{"compound": "Mo(110), with half a layer of O in threefold hollows (2×1)", "system": "surface Mo atom (bonded to O and 10 Mo, and to F of the adsorbate; 1.1 Å below the adsorbate-free surface's top heavy atom) beside intact adsorbed BF3, coverage 0.89 per nm²", "method": "RPBE ΔSCF on r²SCAN+rVV10 geometries", "remark": "its lab check passed, but had no case like this", "Mo 3d5/2 binding energy (referenced to the Fermi level, calibrated to one measured line) [eV]": 228.06, "ΔBE(Mo 3d5/2) vs. the substrate peak [eV]": 0.17}
{"compound": "Al on In's site with added H near the interface of amorphous HfO2 on amorphous In3GaZn2O8", "system": "1.5 Å into the amorphous In3GaZn2O8 from interface 1", "method": "TASK", "remark": "one site in one model; one charge is only metastable; the passivant doesn't stay bonded at the defect; its depth differs with its charge; the same calculation in HSE06 missed its lab check", "(+1/0) charge transition level above the VBM of amorphous In3GaZn2O8 [eV]": 4.99}
{"compound": "gas-phase dissociative ionization e⁻ + AlH2(nBu) → AlH2 + nBu⁺ (rearranged) + 2 e⁻", "method": "PBE0-D3(BJ)//ωB97X-D3(BJ)", "remark": "not checked against measurements", "Eth (thermochemical, 0 K) [eV]": 10.22}
{"compound": "Li3In2", "space_group": "R-3m, #166", "system": "r2SCAN-optimized geometry", "method": "LAK", "⟨vF⟩ [×10⁵ m/s]": 10.9}
{"compound": "reaction Ir(CH3CH(CH2)CH3)(CO)3* → Ir(CH3C(CH2)CH3)(CO)3* + H* on Al/Ir-terminated IrAl(110)", "method": "harmonic transition-state theory on rev-vdW-DF2", "remark": "this method missed its lab check on barriers; further bonds break past the saddle", "log10 of the rate constant of the forward reaction in s⁻¹ at 200 °C": 7.9, "log10 of the rate constant of the forward reaction in s⁻¹ at 300 °C": 8.9, "log10 of the rate constant of the forward reaction in s⁻¹ at 400 °C": 9.5, "log10 of the site-normalized backward rate constant in s⁻¹ at unit coverages, 300 °C": 5.4}
{"compound": "a-InGaZnO4", "system": "O atom (bonded to 2 In, 1 Ga and 1 Zn at 1.89 to 2.36 Å), pristine, quenched model 6", "method": "r²SCAN with semicore states", "remark": "such values missed their lab check; a learned potential made the glass", "NQCC C_Q for ¹⁷O [MHz]": 3.30}
{"compound": "ruthenium (Ru)", "space_group": "P6_3/mmc, #194", "system": "unsupported (0001) film with a thickness of 1.07 nm, made, at 300 K, for charge transport in the [11-20] direction in a slab of 5 atomic planes", "method": "PBEsol + non-self-consistent spin-orbit coupling on rescaled r²SCAN geometries", "remark": "not checked against measurements", "Sharvin conductance per unit width with EF shifted by -0.2 eV [G₀/nm]": 22.1, "Sharvin conductance per unit width with EF shifted by -0.1 eV [G₀/nm]": 23.4, "Sharvin conductance per unit width with EF shifted by +0.1 eV [G₀/nm]": 25.3, "Sharvin conductance per unit width with EF shifted by +0.2 eV [G₀/nm]": 25.2}
{"compound": "otherwise clean In0.25Ga0.75N(10-10)", "system": "reaction H* + H* → H2(g) (recombinative desorption) at two bonded surface atoms (Ga-H and N-H), 1.39 nm² cell", "method": "r²SCAN+rVV10", "remark": "not checked against measurements; one random arrangement of the alloy", "energy of reaction to the separated products [eV]": 1.87, "reaction energy to the adsorbed products, before desorption [eV]": 1.73, "product desorption energy [eV]": 0.14}
{"compound": "gaseous ZnH(OiPr)⁺", "system": "doublet, cation of: hydrido(isopropoxo)zinc", "method": "ωB97X-D3(BJ)", "zero-point energy EZP [eV]": 2.782}
{"compound": "a-InGaZnO (In:Ga:Zn = 1:4:1)", "system": "Ga atom (bonded to 5 O; 3.46 Å from the defect) at an O vacancy holding one H (charge -1; as H on metal; the missing O was bonded to 1 In and 2 Ga; nearest metals Ga at 1.7 Å, In at 1.8 Å, Ga at 2.3 Å, Ga at 3.2 Å and Ga at 3.3 Å)", "method": "HSE06 on r²SCAN geometries", "remark": "such values missed their lab check; a learned potential made the glass; metals trap two of the electrons, and in HSE06 such forms are almost never as stable as charge +1", "gallium-71 quadrupolar coupling C_Q [MHz]": -18.5}
{"compound": "amorphous oxide of In and Ga in the atomic ratio 1:5", "system": "O atom (bonded to 3 Ga; 2.67 Å from the defect) at interstitial H (charge -1; as H on metal; nearest metals Ga at 1.6 Å, Ga at 2.0 Å, Ga at 2.4 Å, In at 3.1 Å and Ga at 3.2 Å)", "method": "HSE06 on r²SCAN geometries", "remark": "such values missed their lab check; a learned potential made the glass; usually not the lowest form at this charge", "NQCC C_Q for ¹⁷O [MHz]": 6.07}
{"compound": "an isolated pair of neutral In and Pt atoms", "system": "lowest electronic state found, relative to the separate atoms", "method": "scalar-relativistic LDA", "remark": "not checked against measurements", "potential energy of interaction with the atoms 0.4 Å apart [eV]": 8355.6, "potential energy of interaction with the atoms 0.45 Å apart [eV]": 5806.5, "potential energy of interaction with the atoms 0.5 Å apart [eV]": 4166.9, "potential energy of interaction with the atoms 0.6 Å apart [eV]": 2300.2, "potential energy of interaction with the atoms 0.7 Å apart [eV]": 1319.4, "potential energy of interaction with the atoms 0.8 Å apart [eV]": 775.7}